First-principles data

Calculations on GeSn3S6Te2 [P3m1] with r²SCAN+D3(BJ) yield an a of 3.693 Å, a c of 24.64 Å, a density of 4.998 g cm⁻³, an avg. NN distance rNN of 2.609 Å, a minimum distance from Ge to its nearest neighbors of 2.496 Å and a distance from germanium to the furthest atom in its first coordination sphere of 2.496 Å.
With HSE06, we obtain for LaMnSiN [P4/nmm] (ferromagnetic (001) planes stacked antiferromagnetically) a magnetic moment of 0.0 Bohr magnetons per atom.
With HSE06+D3, we obtain for AsNS2Cl6 [Immm] a calculated band gap of 2.3 eV.
With r²SCAN+D3(BJ), we obtain for Ga3AlTeSe3 [P3m1] (+1% biaxial strain in the (0001) plane) a mean atomic volume of 26 Å³ per atom.
With r²SCAN+SOC, we obtain for CrN [I4/mmm] a DOS within ~0.4 eV of EF of 0.142 states/eV per atom, a largest single-site spin moment (m_max) of 2.649 μ_B and a largest magnitude of the atomic orbital moment μL of 0.023 μ_B. In the lab, CrN (phase not stated) shows an ordered moment of 2.36 μB (for Cr, 4.2 K, low-temperature distorted phase, neutron diffraction).
Calculations on C28H12F4N4O2S2 [P-1] (at 4 GPa) with r²SCAN+D3(BJ) (remark: doubtful: the cell isn't fully relaxed) yield an electron band mass of 1.26 m_0.
With GW (G₀W₀@PBEsol), we obtain for LiF2H [R-3m] (+3% biaxial strain in the (11-20) plane) a calculated band gap of 12.4 eV.
Calculations on FePt3Cd2 [P4/mmm] with WC yield a magnetic moment of 0.6 Bohr magnetons per atom.
Calculations on TaO2 [I4_1/amd] with HSE06 yield a DOS within ~0.2 eV of EF of 0.172 states/eV per atom.
Calculations on CuTlTe2 [I-42d] ([100], [001] shear strain component = +2.25%) with MACE-MPA-0 (machine-learned potential) yield an E(ε) − E(0) of 0.796 meV/atom and a shear stress τ of 0.351 GPa.
With PBEsol, we obtain for Cr2Co3 [I4/mmm] (pressurized to 10 GPa) a DOS within ~0.2 eV of EF of 1.129 states/eV per atom.
Calculations on ZnHg6Te7 [R3m] with AM05 yield an E_f of -0.2 eV atom⁻¹.
Calculations on BaLaMn2S5 [P4/mmm] with HSE12s yield a magnetic moment of 1.0 Bohr magnetons per atom.
With MACE-MPA-0 (machine-learned potential), we obtain for HfZr2NiSi4 [Pm] (-1.5% equibiaxial strain in (010)) an E(ε) − E(0) of 5.078 meV/atom and an average of the two in-plane principal stresses (tension taken as positive) of -3.376 GPa.
Calculations on Cd2SiGeO6 [R3] with HSE06 yield a calculated band gap of 3.8 eV.
Calculations on TaPb2 [P6_222] with HSE06 yield a mean atomic volume of 23 Å³ per atom.
With SevenNet-0 (machine-learned potential), we obtain for TiMnInC [P6_3mc] a softest optical mode frequency at q = 0 (negative if unstable) of 54.60 1/cm.
With r2SCAN, we obtain for HfZr2S6 [P-3m1] a mean atomic volume of 19 Å³ per atom.
Calculations on Nb4FeIr3 [I4/mmm] with PBEsol yield a bulk modulus B0 of 266 GPa.
Calculations on FePSe [P2_1/c] (-1.5% [001] uniaxial strain) with SevenNet-0 (machine-learned potential) yield a mean atomic volume of 14 Å³ per atom.
Calculations on W3Pt [Pm-3n] with LDA yield a DOS within ~0.2 eV of EF of 0.870 states/eV per atom.
With HSEsol, we obtain for Co4P4Se3S [R3] a calculated band gap of 1.7 eV.
Calculations on BaSrHf2O6 [P4/mmm] with HSEsol yield a calculated band gap of 5.1 eV.
Calculations on Zr4CuIn3 [P4/mmm] (constrained to the Zr4AuIn3 lattice) with r2SCAN yield an avg. NN distance rNN of 3.038 Å and an average distance from the Cu site to its 12 nearest neighbors of 2.956 Å.